Computed values

| Crystal | System | Method | Remark | Arrhenius activation energy of desorption of the gaseous product (250 °C) [eV] | Log10 of the rate constant of desorption of the gaseous product in s⁻¹ (250 °C) |
|---|---|---|---|---|---|
| methylated amorphous SiO2 with 2.8 Si-CH3/nm² and 1.4 OH/nm² (model of SiOCH) | reaction O-H* + HfCp2Cl2 → O-Hf(C5H5)2Cl* + HCl (HfCp2Cl2 = dichlorobis(cyclopentadienyl)hafnium), cell footprint 1.45 nm², gas pressure set to 10 Pa | transition-state theory on HSE06-D3(BJ)//r2SCAN+rVV10 | not checked against measurements; one patch of a glass that a learned potential made; the slab may have a lower form | 0.37 | 11.7 |